elemental silicon in Fd3̄m, ordered alloy with C on 1 of 8 Si sites, cell formula Si₇C, SG P4̄3m, charge 0, tensile axis [111], other σij = 0 by r²SCAN (remark: not checked against measurements; earlier instabilities weren't tested) -> tensile σ_ideal (first true-stress peak) 18.9 GPa, engineering strain at the peak of the tensile stress–strain curve 11.8 %, Δσ_ideal/σ_ideal(pure host) -11.7 %
aluminium in Fm3̄m, [111] tensile test at a constant confining pressure of 8 GPa, other stresses relaxed, stress and strain measured from the hydrostatically compressed state by r²SCAN (remark: not checked against measurements; in r2SCAN an instability sets in before the peak) -> tensile σ_ideal (first true-stress peak) 20.0 GPa, engineering strain at the peak of the tensile stress–strain curve 27.5 %
aluminium nitride in P6₃mc, ordered alloy with B on 1 of 8 Al sites, wurtzite, charge-neutral Al₇BN₈ supercell, space group P3m1, uniaxial tension along [0001], other stress components relaxed by RPBE (remark: not checked against measurements; earlier instabilities weren't tested; the crystal gives way abruptly) -> tensile σ_ideal (first true-stress peak) 24.6 GPa, engineering strain at the peak of the tensile stress–strain curve 8.8 %
the Σ9 (114)[1-10] symmetric tilt grain boundary in bcc Mo, pulled along its normal at 0 K with the lateral lattice held, 36-site bicrystal 4.5 Å across at its narrowest with boundaries 14 Å apart, 450 eV cutoff by r²SCAN (remark: not checked against measurements; usually a few % past an instability) -> theoretical strength σth (maximum normal stress in tension) 27.4 GPa